We ran optB88-vdW on monoclinic ordered Hf0.5Ti0.5Ge [P2/m] and found that its mean density of states in a window of roughly ±0.2 eV centred on E_F is 0.462 states/eV per atom and its mean carrier speed at the Fermi energy is 3.640 10⁵ m/s. When orthorhombic Nb3TiCN2 [Imm2] is calculated with DFT-PBEsol, the mean density of states in a window of roughly ±0.2 eV centred on E_F is 0.489 states/eV per atom, the arithmetic mean of the Voigt and Reuss shear moduli is 150.0 GPa, the VRH Young's modulus is 379.7 GPa, the isotropic Poisson ratio (VRH) is 0.266, the polycrystalline longitudinal sound velocity is 7.947 km s⁻¹ and the aggregate shear-wave velocity V_S is 4.488 km s⁻¹. When rhombohedral Ta2Nb2C3 [R3m] is calculated with r2SCAN+rVV10, the mean density of states in a window of roughly ±0.2 eV centred on E_F is 0.273 states/eV per atom. When tetragonal V2In [I4/mmm] (+3% strain along [001], no Poisson relaxation) is calculated with optB88-vdW, the mean density of states in a window of roughly ±0.2 eV centred on E_F is 0.745 states/eV per atom, the mean carrier speed at the Fermi energy is 3.427 10⁵ m/s, the strain energy is 7.851 meV atom⁻¹ and the uniaxial stress (tension positive) is 5.171 GPa. We ran DFT-PBEsol on rhombohedral Pt2NiAl3 [R3m] ((11-20) in-plane biaxial strain of +0.5%) and found that its mean density of states in a window of roughly ±0.2 eV centred on E_F is 0.466 states/eV per atom, its strain energy is 0.222 meV atom⁻¹ and its ⟨σ_∥⟩ (tension positive) is 0.463 GPa. We ran DFT-HSE06 on tetragonal MgTiGa2 [P4/mmm] (using the MgZrGa2 cell parameters) and found that its mean density of states in a window of roughly ±0.2 eV centred on E_F is 0.319 states/eV per atom and its mean carrier speed at the Fermi energy is 6.130 10⁵ m/s. We ran DFT-HSE06 on trigonal PtSi4C4Sn [P3m1] ((11-20) in-plane biaxial strain of +0.5%) and found that its mean density of states in a window of roughly ±0.2 eV centred on E_F is 0.135 states/eV per atom, its strain energy is 0.900 meV atom⁻¹ and its ⟨σ_∥⟩ (tension positive) is 2.060 GPa. When tetragonal Ti2AuZn [I4/mmm] is calculated with DFT (LDA), the mean density of states in a window of roughly ±0.2 eV centred on E_F is 1.123 states/eV per atom and the mean carrier speed at the Fermi energy is 3.836 10⁵ m/s.